| formula | symmetry | system | method | remark | result |
|---|---|---|---|---|---|
| GeSi₅ | P3m1 | uniaxially strained by +1% along [0001] | DFT-PBE | - | cell volume per atom 21 Å³/atom |
| ZnSe₂ (zinc diselenide) | P3̄m1 | - | PBE+D3(BJ) | - | cell volume per atom 20 Å³/atom |
| SnGe₂Si₃N₈ | Pm | (010)-plane biaxial strain: +2.4% | DFT (r2SCAN) | without LO-TO splitting | ω_max(Γ) 1016 cm-1 |
| Ru₄CoPtNi₂ | P4/mmm | - | DFT-PBE | - | net magnetization 0.3 μB/atom |